Simulation summary

* 4H-SiC, Rh_Si center, 4H polytype, hexagonal (h) Si site, charge +1, no free-carrier scattering, averaged over directions: HSE06 (partly with r²SCAN force constants) + T-matrix and Boltzmann transport (remark: the same calculation in r2SCAN missed its lab check on dopants that give free carriers; the defect's scattering is probably a little low; from a small supercell, whose images affect the defect strongly) lattice thermal conductivity at 300 K (1e17 defects/cm³) 466 W/(m K), lattice thermal conductivity at 300 K (1e18 defects/cm³) 432 W/(m K), lattice thermal conductivity at 300 K (1e19 defects/cm³) 336 W/(m K), lattice thermal conductivity at 300 K (1e20 defects/cm³) 181 W/(m K)